Crystal & Space group & Case & Method & Electron affinity (EA) [eV] \\
\hline
Sr$_{2}$GeN$_{2}$ & Cmce & (110) slab, 9.7 Å film & PBEsol & 2.2 \\